Calculated properties

HISS + transition-state theory with a kT/h prefactor run on Si dangling-bond defect of the Si_2O≡Si type near the interface of HfO₂ on Si(001), 0.4 Å into the Si from interface 1, the upper (001) face of Si against HfO2, total charge 0, reaction: Si• + NH3 → Si-NH2 + H (remark: one path at one site in one model; the bonds that change differ from those named; the released atom ends up bonded, not free; the products have a lower arrangement; not checked against measurements) finished: log10 of the zero-point-corrected reverse rate per second (at 125 °C) = 7.1, log10 of the zero-point-corrected reverse rate per second (at 400 °C) = 9.7
r2SCAN run on CuInP₂S₆-type monolayer of CuLaP₂S₆, relaxed from a polar start, dipole pointing down (remark: not checked against measurements; another form is lower than the polar one) finished: lattice constant = 6.323 Å, thickness between its outer atomic planes = 3.39 Å, out-of-plane 2D polarization (positive upward) = 0.190 pC/m, electrostatic potential step (vacuum above minus below) = 0.022 V
HSE06 run on alpha-alumina (R-3c), C-on-O substitution complexed with a F-on-O substitution (C_O–F_O), charge +1, spin 1, about C1 symmetry, nucleus: Al with 5 O at 1.85 to 1.99 Å and 1 C at 1.97 Å, 1.97 Å from the atom with the most spin (remark: the ground state is unsure; the isotropic part lacks core polarization) finished: principal ²⁷Al hyperfine value (smallest in size) = 7.55 MHz, principal ²⁷Al hyperfine value (middle in size) = 8.20 MHz, principal ²⁷Al hyperfine value (largest in size) = 20.7 MHz
LAK on r²SCAN geometries run on crystalline germanium (Fd-3m) doped to 1.4×10²¹ cm⁻³ with substitutional vanadium (3.12 atomic percent), periodic array of neutral dopants, at the undoped r2SCAN lattice, no spin-orbit coupling, conduction band edge taken at L (remark: not checked against measurements) finished: mean energy of the majority-spin V d level in the valence band (above the valence band edge) = -0.80 eV, bottom of the majority-spin V d level in the valence band (above the valence band edge) = -1.83 eV, top of the majority-spin V d level in the valence band (above the valence band edge) = -0.49 eV, filling of the majority-spin V d level in the valence band = 100 %, share on V of the majority-spin V d level in the valence band = 50 %
HSE06 run on N vacancy near the interface of pseudomorphic Al₀.₅Ga₀.₅N on GaN(0001), 6.1 Å into the GaN from interface 2, the N face, (000-1), of GaN against Al0.5Ga0.5N, at a site bonded to 4 Ga (remark: one site in one model) finished: net spin moment (charge state +2) = 1 μB, shortest distance across the vacancy, Ga-Ga (charge state +2) = 3.50 Å, largest Hirshfeld spin of one atom, on Ga (charge state +2) = 0.15 μB
HSE06 run on c-boron nitride, C-on-N substitution complexed with a Si-on-B substitution (C_N–Si_B), in its lowest form at each charge (remark: not checked against measurements) finished: relaxation volume (charge +1, Fermi level at the valence band top) = 8.3 Å³, relaxation volume (charge +1, Fermi level at the conduction band bottom) = 8.9 Å³, slope of the formation energy with tensile biaxial strain in the (001) plane (charge +1, Fermi level at the valence band top) = -328 meV/%, slope of the formation energy with tensile strain under uniaxial stress along [110] (charge +1, Fermi level at the valence band top, minimum over orientations) = -190 meV/%, slope of the formation energy with tensile strain under uniaxial stress along [110] (charge +1, Fermi level at the valence band top, maximum over orientations) = -141 meV/%
LAK on r²SCAN geometries run on monoclinic Ga₂O₃ (β phase, C2/m) with a substitutional V density of 6.3×10²⁰/cm³ (1.67% of the Ga lattice sites), periodic array of neutral dopants, site beside 6 O, at the undoped r2SCAN lattice, no spin-orbit coupling (remark: not checked against measurements) finished: mean energy of the third-lowest minority-spin V d level in the conduction band (above the valence band edge) = 6.71 eV, bottom of the third-lowest minority-spin V d level in the conduction band (above the valence band edge) = 6.31 eV, top of the third-lowest minority-spin V d level in the conduction band (above the valence band edge) = 7.14 eV, filling of the third-lowest minority-spin V d level in the conduction band = 0.0 %, share on V of the third-lowest minority-spin V d level in the conduction band = 30 %
r2SCAN run on titanium (Ti) (P6₃/mmc), unsupported nanowire of diameter 0.58 nm with its axis along [0001], made, 7 atoms per repeat (remark: partly reconstructed from the ideal cut; a lower magnetic state may have been missed; magnetic here, unlike the bulk, perhaps spuriously) finished: density of states at the Fermi level (broadened, with the Fermi level inside its gap) = 0.110 states/(eV atom)
r²SCAN+rVV10 run on H-terminated Si(111) (apart from the reaction site), gain peak (mostly the symmetric Ge-H stretch of GeH3 bonded to Si) in the infrared difference spectrum (after less before, reacting groups only, field normal to the surface, 20 cm-1 line width) of the step Ge2H6(g) → GeH3* + GeH3* (at two neighbouring top atoms (bare Si and bare Si)), 1.2 nm² cell (remark: the product may have lower forms) finished: harmonic wavenumber = 2124 cm-1
harmonic transition-state theory on RPBE//rev-vdW-DF2 run on HCl* → Cl* + H* on Si-terminated Mo₃Si(110) with 11.8 O/nm² precoverage, 1.35 nm² cell (remark: the surface itself rearranges; an adsorbed state may be short-lived; the layer has a lower arrangement that the search missed) finished: log10 of the forward rate constant in s⁻¹ (200 °C) = 6.7, log10 of the forward rate constant in s⁻¹ (300 °C) = 7.8, log10 of the forward rate constant in s⁻¹ (400 °C) = 8.5
rev-vdW-DF2 run on *(CH₃)₃CNH₂ → *CH₃C(CH₂)(CH₃)NH₂ + *H on Ru(0001) predosed with oxygen to 9.8 atoms nm⁻², 1.02 nm² cell (remark: this method missed its lab check on clean surfaces' barriers; any barrier to entering the layer is left out) finished: energy of the transition state relative to the gas-phase reactant = -0.86 eV
r²SCAN ΔSCF on r²SCAN+rVV10 geometries run on bare β-Ga2O3(010), surface Ga atom (bonded to 3 O, and to N of the adsorbate; 0.1 Å above the adsorbate-free surface's top heavy atom) beside reacted SiH(NMe2)3 (split into C4H12N2Si (on Ga and O), H (on Ga) and C2H6N (on Ga)), coverage 0.73 per nm² (remark: its lab check passed, but had no case like this; the surface is metastable, as it has a lower form; other products may be lower) finished: core-level Ga 2p3/2 binding-energy shift (relative to the substrate's own line) = -0.37 eV, initial-state part of the Ga 2p3/2 shift (relative to the substrate's own line) = -0.23 eV, final-state (screening) part of the Ga 2p3/2 shift (relative to the substrate's own line) = -0.14 eV